Calculations on the reaction CH3S* → CH3* + S* at a full inhibitor layer of methanethiol (bound by MeSH → CH3S* + ½ H2; 6.3 per nm²) on clean ruthenium (0001) surface (1.57 nm² cell) with transition-state theory on rev-vdW-DF2//r2SCAN+rVV10 (remark: r2SCAN+rVV10 missed its lab check on layers' densities and losses; the product can fall back, so it assumes a further step that takes 1 s; the products may lie far above their lowest places) yield a log10 of the net rate per site in s⁻¹ at 150 °C, for this reaction in the absence of competing ones of 0.2, a log10 of the net rate per site in s⁻¹ at 250 °C, for this reaction in the absence of competing ones of 0.2, a log10 of the net rate per site in s⁻¹ at 350 °C, for this reaction in the absence of competing ones of 0.1 and a log10 of the net rate per site in s⁻¹ at 450 °C, for this reaction in the absence of competing ones of 0.1.

With HSE06 hybrid DFT, we obtain for Ga-substitutional Sb in freestanding ML GaTe (remark: such sites, shapes and spins missed their lab check) a N_↑ − N_↓ (q = +2) of 0.0 Bohr magnetons, a d_min(Sb–Te) in charge state +2 of 2.77 Å, a Bader net charge on antimony in charge state +2 of 0.36 e, a N_↑ − N_↓ (q = +1) of 1 Bohr magnetons, a d_min(Sb–Ga) in charge state +1 of 2.74 Å and a Bader net charge on antimony in charge state +1 of 0.32 e.

With transition-state theory on r2SCAN-D4//PBE0-D3(BJ), we obtain for the gas-phase reaction BMe2(NHiPr) → BHMe2 + HN=CMe2 (remark: not checked against measurements; the saddle lies below the separated products) a log10 of the high-pressure-limit rate constant in s⁻¹ at 200 °C of -10.1, a log10 of the high-pressure-limit rate constant in s⁻¹ at 300 °C of -6.0 and a log10 of the high-pressure-limit rate constant in s⁻¹ at 400 °C of -3.1.

Calculations on the reaction O-[C6H15Si]* + Ru(EtCp)2 → O-Ru(EtCp)* + [C6H15Si]EtCp (Ru(EtCp)2 = bis(ethylcyclopentadienyl)ruthenium) at a full inhibitor layer of butyl(dimethylamino)dimethylsilane (bound by SiMe2(nBu)(NMe2) + H* → SiC6H15* + C2H7N; 2.1 per nm²), less one molecule per cell, on amorphous SiO2 with 4.1 OH per 100 Å² of surface (1.45 nm² cell, gas at 10 Pa) with transition-state theory on optB88-vdW//r2SCAN+rVV10 (remark: not checked against measurements; a higher saddle may lie on the way; from a constrained structure, not a true saddle; one patch of a glass that a learned potential made; the slab has a lower form; with estimated vibrations) yield a log10 of the net rate per site in s⁻¹ at 150 °C, for this reaction in the absence of competing ones of -37.0, a log10 of the net rate per site in s⁻¹ at 250 °C, for this reaction in the absence of competing ones of -28.9 and a log10 of the net rate per site in s⁻¹ at 350 °C, for this reaction in the absence of competing ones of -24.6.

Calculations on the reaction Si-CH3 + CH3OH → Si-OCH3 + CH4 of one molecule with one Si-CH3 bond in organosilicate glass (SiCOH) with two methyl groups to three Si (modelled as Si27C18O45H54) (at one 1.83 Å bond picked as typical, with the attacked Si bonded to 3 O and 1 C, and the leaving C to 3 H and 1 Si at angles of 109°, 111° and 112° to the bond) with rev-vdW-DF2 on r2SCAN+rVV10 geometries (remark: the same calculation in r2SCAN+rVV10 missed its lab check on reaction energies; the glass is a bond-switching model) yield a reaction energy E_rxn (w.r.t. the isolated molecule and bare glass, by-product outgassed, negative if downhill) of -1.23 eV.

Calculations on WCl5 on the rutile SnO2(110) facet, hydroxylated with 4.7 terminal and 4.7 bridging OH per nm² (coverage 0.78 per nm², intact) with rev-vdW-DF2//r2SCAN+rVV10 (remark: not checked against measurements; the gap nearly closes, so it's sensitive to the cell and method; depends on the slab's thickness; a bond of the surface opens) yield an adsorption energy E_ads (negative = exothermic) of -2.11 eV.

Calculations on the reaction O-H* + HfCl4 → O-HfCl3* + HCl at a full inhibitor layer of aniline (bound by aniline + OH* → C6H6N* + H2O; 2.7 per nm²), less one molecule per cell, on amorphous TiO2 with 4.1 OH per 100 Å² of surface (1.46 nm² cell, gas at 10 Pa) with transition-state theory on HSE06-D3(BJ)//r2SCAN+rVV10 (remark: not checked against measurements; one patch of a glass that a learned potential made; with estimated vibrations) yield an Arrhenius activation energy at 250 °C, relative to the adsorbed state of 0.98 eV, a log10 of the forward rate constant from the adsorbed state (s⁻¹) at 250 °C of 3.7, a log10 of the reverse rate constant in s⁻¹ at 250 °C of 12.5, an Arrhenius-form activation energy for release of the gaseous product from the surface at 250 °C of 0.34 eV, a log10(k_des/s⁻¹) of the gaseous product at 250 °C of 12.6 and a log10 of the reactive uptake coefficient at 250 °C of 0.0.

With transition-state theory on ωB97M-V//r2SCAN+rVV10, we obtain for the reaction N-H* + Hf(NMe2)4 → N-Hf(NMe2)3* + HNMe2 (Hf(NMe2)4 = tetrakis(dimethylamido)hafnium) at a full inhibitor layer of methanesulfonic acid (bound by MeSO3H + NH2* → CH3SO3* + NH3; 3.4 per nm²), less one molecule per cell, on amorphous Si3N4 with surface densities of 4.3 NH2 and 4.3 NH per nm² (1.16 nm² cell, gas at 10 Pa) (remark: not checked against measurements; its edge-sharing tetrahedra may be unusually reactive; one patch of a glass that a learned potential made; the slab has a lower form; with estimated vibrations) a log10 of the net rate per site in s⁻¹ at 150 °C, for this reaction in the absence of competing ones of -10.2, a log10 of the net rate per site in s⁻¹ at 250 °C, for this reaction in the absence of competing ones of -9.7 and a log10 of the net rate per site in s⁻¹ at 350 °C, for this reaction in the absence of competing ones of -9.4.

With r2SCAN+rVV10, we obtain for SnH4 adsorbed on the bare (111) facet of Cu (coverage 1.14 per nm², reacted: split into SnH2 (on Cu) and 2 × H (on Cu), 2 Sn-H bonds opened) (remark: this method missed its lab check) a reaction energy for chemisorption from the gas, with reaction at the surface (negative = exothermic) of -1.96 eV.

With detailed balance with unit sticking on r2SCAN+rVV10//rev-vdW-DF2, we obtain for CH3OH* on Co(0001) (remark: the same calculation in rev-vdW-DF2 missed its lab check on binding energies) a log10 of the rate constant for desorption in s⁻¹ at 200 °C of 9.1, a log10 of the rate constant for desorption in s⁻¹ at 300 °C of 10.2 and a log10 of the rate constant for desorption in s⁻¹ at 400 °C of 10.9.

Calculations on polar Pca2₁ HfO2 containing Yb on 12.5% of cation sites together with compensating O-site vacancies on 3.12% of O sites (stress-free, one quasi-random Hf28Yb4O62 cell, uniform polarization reversal with the polar and spacer layers swapping roles) with HSE06 on r2SCAN+rVV10 geometries (remark: not checked against measurements) yield a polarization reversal barrier of 47.3 meV per formula unit.

Calculations on SiH(NMe2)3 adsorbed on a free monolayer of h-BN (coverage 0.74 per nm², intact) with HSE06-D3//r2SCAN+rVV10 (remark: not checked against measurements) yield an adsorption energy E_ads (negative = exothermic) of -0.58 eV.

Calculations on oxygen vacancy in amorphous In–Ga–Zn–O (In:Ga:Zn = 2:1:3) (162-atom sample no. 6, Fermi level at the conduction band minimum, against ½O2) with HSE06 (relaxed in HSE06) (remark: a learned potential made the glass; not checked against measurements) yield a combined formation (lowest) and long-range migration energy, E_f + E_b, in the +2 charge state of 3.00 eV.

With HSE06 hybrid DFT, we obtain for TaRuTe4 in Pmn2_1, orthorhombic (r2SCAN structure, axes a < b < c) (remark: without dispersion, so weakly bound layers or chains may lie too far apart) a G/A (ballistic) across (111) of 0.247 ×10¹⁵ S/m².

Calculations on a Zn atom (bonded to 4 O; 3.91 Å from the defect) at an O vacancy holding one H (charge -1; as H on metal; the missing O was bonded to 1 In and 3 Zn; nearest metals Zn at 1.9 Å, Zn at 2.0 Å, Zn at 2.1 Å, In at 2.1 Å and Zn at 3.0 Å) in non-crystalline In-Zn oxide of metal composition In:Zn = 1:3 with r2SCAN meta-GGA (remark: such values missed their lab check; a learned potential made the glass; it may ionize in a larger cell; metals trap two of the electrons, and in HSE06 such forms are almost never as stable as charge +1) yield an electric quadrupole interaction constant C_Q(⁶⁷Zn) of 33.6 MHz and an asymmetry η_Q of the quadrupole coupling tensor of 0.86.

Calculations on gaseous MoCl4(NCMe)2 (name: bis(acetonitrile)tetrachloromolybdenum) with binary-encounter-Bethe (BEB) theory on Hartree-Fock orbitals with an ωB97M-V threshold (remark: not checked against measurements; its ionization threshold is unsure; Hartree-Fock's electronic state may differ from DFT's) yield a total EI cross section (10 eV) of 0.259 Å², a total EI cross section (12 eV) of 1.38 Å², a total EI cross section (15 eV) of 4.96 Å², a total EI cross section (20 eV) of 11.5 Å², a total EI cross section (30 eV) of 20.8 Å² and a total EI cross section (50 eV) of 28.3 Å².

Calculations on O_i migration in CuAl2 in I4/mcm, tetragonal (in the fastest direction, along [001], under 1 bar of O2, as if the solution stayed dilute and no compound formed) with r2SCAN+rVV10 + harmonic transition-state theory on rescaled r2SCAN geometries and vibrations (remark: not checked against measurements; beyond the dilute limit, so only a formal value) yield a base-10 logarithm of the permeability in atoms per meter per second at 100 °C of 54.3, a base-10 logarithm of the permeability in atoms per meter per second at 400 °C of 38.0 and a base-10 logarithm of the permeability in atoms per meter per second at 800 °C of 30.5.

With r2SCAN+rVV10, we obtain for wurtzite AlN with Be on 16.7% of the cation sites and Si on 16.7% of the cation sites (stress-free, one quasi-random Al32Be8Si8N48 cell) a static relative permittivity ε_r normal to c at constant strain of 8.70 and a static dielectric constant parallel to c at constant strain, ε_∥^S of 9.92.

Calculations on substitutional phosphorus on the oxygen site in beta-Ga2O3 in C2/m, monoclinic (charge 0, spin 1/2, on the O site with 3 Ga at a mean 1.91 Å, about Cs symmetry, nucleus: Ga with 5 O at 1.95 to 2.18 Å and 1 P at 2.27 Å, 2.27 Å from the atom with the most spin, mean of 2 alike) with PBEsol on HSE06 geometries (remark: this charge is never the stable one) yield a ⁶⁹Ga quadrupole coupling constant of -29.1 MHz and a net unpaired spin inside the atomic Voronoi polyhedron of 0.018 electrons.

With r2SCAN-D4//ωB97X-D3(BJ), we obtain for the gas-phase dissociative ionization e⁻ + IrCl(PF3)2 → IrCl(PF3) + PF3⁺ + 2 e⁻ (remark: not checked against measurements; includes a large, rough spin-orbit shift) a thermochemical reaction threshold ΔE(0 K) of 13.88 eV.

With LAK on r2SCAN geometries, we obtain for an O atom (bonded to 1 In, 1 Ga and 2 Zn; 3.09 Å from the defect) at an O vacancy (charge +2; the missing O was bonded to 1 In and 2 Zn; nearest metals In at 2.3 Å, Zn at 2.6 Å, Zn at 2.9 Å, Zn at 2.9 Å and Zn at 3.1 Å) in non-crystalline In–Ga–Zn oxide with [In]:[Ga]:[Zn] = 1:3:6 (remark: such values missed their lab check; a learned potential made the glass) a NQCC C_Q for ¹⁷O of -3.14 MHz.

Calculations on the gas-phase reaction GaF(OH)2 → GaF(OH) + OH with a collision-limit estimate on ωB97M-V//PBE0-D3(BJ) (remark: not checked against measurements) yield a log₁₀ of the upper-bound high-pressure-limit rate coefficient in s⁻¹ at 200 °C of -27.4, a log₁₀ of the upper-bound high-pressure-limit rate coefficient in s⁻¹ at 300 °C of -19.4 and a log₁₀ of the upper-bound high-pressure-limit rate coefficient in s⁻¹ at 400 °C of -13.9.

Calculations on gaseous InMe2(PH3) (name: dimethyl(phosphine)indium) with binary-encounter-Bethe (BEB) theory on Hartree-Fock orbitals with an ωB97M-V threshold (remark: not checked against measurements) yield a total EI cross section (50 eV) of 15.1 Å², a total EI cross section (70 eV) of 15.6 Å², a total EI cross section (100 eV) of 14.9 Å², a total EI cross section (200 eV) of 11.6 Å², a total EI cross section (500 eV) of 6.77 Å² and a total EI cross section (1000 eV) of 4.11 Å².

With r2SCAN meta-GGA, we obtain for an isolated [001] nanowire with a diameter of 0.62 nm, made of RhSi in Pnma, orthorhombic (14 atoms per repeat, as Rh7Si7) (remark: this method missed its lab check on elements' work functions) a Φ of 4.44 eV.

Calculations on the dissociation of gas-phase SeOF3⁺ into SeOF2⁺ and F with ωB97M-V//ωB97X-D3(BJ) (remark: not checked against measurements) yield a D(0 K) of 2.33 eV.

With DFT-LDA, we obtain for zinc blende Al0.75Sc0.25N with Mg on 2.08% of the cation sites and O on 2.08% of the anion sites (stress-free, one quasi-random Al35Sc12MgN47O cell) (remark: the same calculation in HSE06 missed its lab check) a calculated band gap E_g (counting any defect levels) of 2.77 eV.

Calculations on the reaction Si2H6* → SiH3SiH2* + H* on Si-terminated CoSi2(111) precovered with 5.4 SiCl per nm² (1.12 nm² cell) with harmonic transition-state theory on r2SCAN+rVV10//rev-vdW-DF2 (remark: the same calculation in rev-vdW-DF2 missed its lab check on clean surfaces' barriers) yield a log10 of the forward rate constant in s⁻¹ at 200 °C of 5.9, a log10 of the forward rate constant in s⁻¹ at 300 °C of 6.9, a log10 of the forward rate constant in s⁻¹ at 400 °C of 7.6, a log10 k_b (s⁻¹ per site, unit coverages) at 300 °C of -0.6 and a log₁₀ of the reaction probability per gas-surface collision at 300 °C, without blocking by the layer of -4.5.

Calculations on Si3Ge (P-4m2) with Sb on 3.12% of the Ge sites (3.8×10²⁰ cm⁻³) (ordered alloy, periodic array of neutral dopants, at the undoped r2SCAN lattice, no spin-orbit coupling) with TASK on r2SCAN geometries (remark: not checked against measurements) yield a height of the Fermi level above the conduction band bottom for rigid-band doping of the pure crystal to the same free-electron density of 0.347 eV and a DOS at the Fermi level in the rigid-band approximation (undoped host, same electron density) of 2.8e+21 per eV per cm³.

Calculations on a C atom (bonded to H, 2 C and Zr; one of 5 alike) of intact adsorbed ZrCp(NMe2)3 on adsorbate-free Mo(110) (coverage 0.89 per nm²) with PBEsol ΔSCF on r2SCAN+rVV10 geometries (remark: not checked against measurements; the hole is probably overscreened in this small cell; a charge-transfer final state, so the main line may lie higher) yield a core-level C 1s binding-energy shift (relative to C bonded to H, 2 C and Zr in gaseous ZrCp(NMe2)3, after adding the adsorbate-free surface's work function) of -0.01 eV.

Calculations on the surface reaction TaNCl(ads) → TaCl(ads) + N(ads) on ε-TaN(10-11) with N termination with rev-vdW-DF2 (remark: this method puts whole depositions too far uphill) yield a ΔE of reaction with adsorbates at infinite separation of 0.95 eV.

With PBEsol ΔSCF on r2SCAN geometries, we obtain for the oxygen–oxygen complex (O_i–O_i) in zinc blende Si0.5Ge0.5 (an ordered alloy, charge 0, atom: Si with 2 O at 1.61 to 1.62 Å and 2 Ge at 2.35 Å, 1.6 Å from the defect) (remark: such values missed their lab check; one k-point can split like atoms by about 0.3 eV; the frozen core may make Si's shifts 10 to 20% too large) a binding-energy shift of the Si 2p photoemission peak from its position in the defect-free material of 0.55 eV.

Calculations on Sc_Al + Sc_Al defect pair at the 180° domain wall parallel to (11-20) in hexagonal wurtzite AlN (the armchair inversion boundary, charge 0, defect at (0.333, 0.667, 0) and (-0.667, -0.333, 0) of the non-polar parent's cell, one defect per 107 Å² of wall, wall moving held flat) with HSE06 on r2SCAN+rVV10 geometries (remark: not checked against measurements) yield an overall migration barrier of the domain wall past the defect in the easier direction of 2.137 eV, an overall DW propagation barrier across the defect site (harder direction) of 2.138 eV and a domain-wall motion barrier without the defect, for the same wall area of 2.017 eV.